First-principles data

B_C (site 4 of 5) in 15R-SiC (site fraction 1/20) was studied in PET-OMat-S (machine-learned potential), where its ΔE_sub equals 2.01 eV.
Cl substituting for S (site 3 of 3) in Al2S3 (Cc) (1 in 18) was studied in r²SCAN (remark: doubtful: it includes the strain energy of another functional's geometry), where its ΔE_sub equals 1.39 eV.
Ba_K in potassium lanthanum titanium oxide KLaTi2O6 (P4/mmm) (site fraction 1/4) was studied in PET-OMat-S (machine-learned potential), where its ΔE_sub equals -1.93 eV.
Within rev-vdW-DF2, Cl_S (next to 3 Zr) in ordered Hf0.5Zr0.5S2 (P-3m1) (site fraction 1/16) is found to have a ΔE_sub of -0.32 eV.